Simulation summary

We ran DD-r²SCAN on Ni_Si in orthorhombic disilicon dinitride oxide [Cmc2₁] (net magnetization 3 μB (q = -1), 2 μB (q = -2)) (remark: such values missed their lab check) and found that its relaxation energy (charge -1, from the geometry of charge -2) is 0.97 eV, its Huang Rhys factor (charge -1, from the geometry of charge -2) is 18, its effective phonon energy (charge -1, along the -1/-2 configuration coordinate) is 45 meV, its relaxation energy (charge -2, from the geometry of charge -1) is 0.95 eV, its Huang Rhys factor (charge -2, from the geometry of charge -1) is 18 and its effective phonon energy (charge -2, along the -1/-2 configuration coordinate) is 44 meV. We ran detailed balance with unit sticking on r²SCAN+rVV10//rev-vdW-DF2 on Al(N(CH3)2)2Cl on the Al termination of NiAl(100) (remark: the same calculation in rev-vdW-DF2 missed its lab check on binding energies) and found that its log10 of the desorption rate constant in s⁻¹ (200 °C) is -19.8, its log10 of the desorption rate constant in s⁻¹ (300 °C) is -12.9 and its log10 of the desorption rate constant in s⁻¹ (400 °C) is -8.0. We ran RPBE on r²SCAN geometries on Hf diffusion by exchange with a vacancy in hexagonal rhenium [P6₃/mmc] (occupying the Re lattice site, associated with a missing Re atom) (remark: the same calculation in r2SCAN missed its lab check on differences between solutes) and found that its activation energy of diffusion with equilibrium vacancies is 4.23 eV and its activation energy of diffusion at a fixed vacancy concentration is 1.10 eV. When the (Si_Hf–Si_Hf) defect complex in HZO [Pc] (polar orthorhombic phase, Hf and Zr in alternate (001) planes, charge -1, spin 1/2, about C1 symmetry, nucleus: Zr with 8 O at 2.15 to 2.62 Å, with the most spin) is calculated with r²SCAN on HSE06 geometries (remark: hardly checked against measurements for such a metal; this charge is never the stable one; the orbital term is left out, and may be large; the isotropic part lacks core polarization; in a test radical the isotropic part was over 25% off the all-electron value), the axial ⁹¹Zr hyperfine coupling b (A∥ = a + 2b) is -17.3 MHz. We ran r²SCAN+rVV10 on Hf₀.₂₅Zr₀.₇₅O₂ with the monoclinic P21/c structure, Ba acceptors on 6.25% of the cation sublattice, O-site vacancies (3.12%) providing charge compensation (zero external stress, random alloy modelled by one Zr₂₃Hf₇Ba₂O₆₂ SQS) (remark: not checked against measurements) and found that its energy relative to the polar Pca21 phase is -13.1 meV per formula unit. When an O atom (bonded to 3 Al at 1.79 to 1.96 Å; 4.8 Å from the defect's centre; 4.0 Å into the amorphous Al2O3 from the interface at the C face (000-1) of 4H-SiC) at an O vacancy (charge -2; 1.8 Å into the amorphous Al2O3 from the interface at the C face (000-1) of 4H-SiC) in a stack of Al₂O₃ layer on the 4H-SiC(0001) surface is calculated with HSE06 ΔSCF (remark: atoms' shifts narrowly missed their lab check; one small model of the interface), the core-level O 1s binding-energy shift (relative to the same atom without the defect) is -0.54 eV. We ran HSE06 on V_O with added N near the a-SiO₂/a-InGaZnO₄ interface (model 2) (within non-crystalline InGaZnO₄, 0.5 Å from interface no. 1) (remark: one site in one model; includes a wider rearrangement of the stack; a lower structure may be missing; an unsure charge correction; not checked against measurements) and found that its binding energy (positive if bound) relative to a free N atom (Fermi level at mid-gap of amorphous InGaZnO4) is 3.51 eV. We ran optB88-vdW//rev-vdW-DF2 on the surface reaction MoOCl₄_ad → MoCl₄_ad + O_ad on Si-terminated Mo₃Si(110) in the presence of 7.4 coadsorbed Cl per nm² (surface cell area 1.35 nm²) (remark: the same calculation in rev-vdW-DF2 missed its lab check on clean surfaces' barriers; the layer rearranges into a higher form than its reference, and a lower one may exist) and found that its activation barrier from the adsorbed reactant is 1.47 eV. When the reaction CoCp2* → Co(cyclo[CCHCHCHCH])(Cp)* + H* on Co/Si-terminated CoSi(100) precovered with 2.6 N(CH3)2 per nm² (1.56 nm² cell) is calculated with harmonic transition-state theory on r²SCAN+rVV10//rev-vdW-DF2 (remark: the same calculation in rev-vdW-DF2 missed its lab check on clean surfaces' barriers; any barrier to entering the layer is left out; the slab's lower magnetic state isn't used; may be too fast, as any rise to the separated fragments isn't counted), the log10 of the reaction probability per collision from the gas (300 °C, if the layer doesn't block it) is 0.0. When Ti_Al in tetragonal Al₂SbAs [P4̄m2] (alloy with ordered site occupancies) is calculated with r²SCAN+rVV10 with HSE06 band edges (remark: such peaks were too low in GaN; this method missed its lab check on levels), the emission peak if radiative (electron capture at charge +1) is 0.61 eV. We ran RPBE + harmonic transition-state theory on rescaled r²SCAN geometries and vibrations on S hopping between interstitial positions in tetragonal iridium oxide [P4₂/mnm] (S replacing O at rest, the O atom expelled, slowest in-plane direction of (001)) (remark: not checked against measurements; most of the impurity would be trapped at vacancies, so a measured diffusivity would be lower) and found that its log10 of the diffusivity in m²/s (100 °C) is -31.9, its log10 of the diffusivity in m²/s (400 °C) is -20.3, its log10 of the diffusivity in m²/s (800 °C) is -14.9, its activation energy of diffusion (Arrhenius slope at 400 °C) is 1.94 eV and its log10 of the diffusion prefactor D0 in m²/s (400 °C) is -5.8. When the band of the bend of CH bonded to two C and Co (mixed with the C-C stretch of CH bonded to two C and Co; the highest in wavenumber of 6 such; 2 modes per cell) at the reacting site after the step CoCp(CO)2 → Co(C5H5)(CO)* + CO* on bare Ir(111) (1.0 nm² cell) is calculated with rev-vdW-DF2 (remark: such values missed their lab check in r2SCAN+rVV10; the product may have lower forms), the harmonic wavenumber (intensity-weighted mean) is 1402 cm-1. When dissociation of adsorbed CH₃NCH₂ into CH₂NCH₂* and H* on Al-terminated Ni₂Al₃(101̄1) is calculated with harmonic transition-state theory on rev-vdW-DF2 (remark: this method missed its lab check on barriers), the log10 of the forward rate constant in s⁻¹ (200 °C) is 6.0, the log10 of the forward rate constant in s⁻¹ (300 °C) is 7.2, the log10 of the forward rate constant in s⁻¹ (400 °C) is 8.1, the log10 of the backward rate constant in s⁻¹ (300 °C, per site at unit coverages) is 8.0 and the log10 of the reaction probability per collision from the gas (300 °C) is 0.0. We ran RPBE on rescaled PBEsol geometries on the (501) surface of Ni [Fm-3m] (unreconstructed, vicinal to (100)) (remark: not checked against measurements) and found that its surface energy is 2.08 J/m2. As measured, Ni (Fm-3m) has a mean surface energy of 2.3 J/m². We ran DD-PBE0 on HSE06 geometries on Ga on Al's site next to interstitial H in wurtzite AlN [P63mc] (charge 0, spin 1/2, about Cs symmetry, nucleus: Al with 4 N at 1.88 to 1.90 Å, 3.97 Å from the atom with the most spin, mean of 2 alike) (remark: this charge is never the stable one) and found that its quadrupole coupling eQVzz/h of ²⁷Al is 1.77 MHz and its net spin on the atom (in its Voronoi cell) is 0.011 electrons. When the (Ga_As–C_As) defect complex in zinc-blende gallium arsenide (charge +1, Cs symmetry, local vibrational mode: the 2nd highest of 3) is calculated with r2SCAN (remark: the structure may be metastable in r2SCAN; the ground state's spin is unsure), the share of the mode's kinetic energy (on the defect's C) is 0.94, the share of the mode's kinetic energy (on a Ga 2.05 Å from the defect's C, the higher in share of 2 such) is 0.03, the share of the mode's kinetic energy (on a Ga 2.05 Å from the defect's C, the lower in share of 2 such) is 0.03 and the angle of the motion from a ⟨110⟩ direction (for the defect's C) is 1 degrees.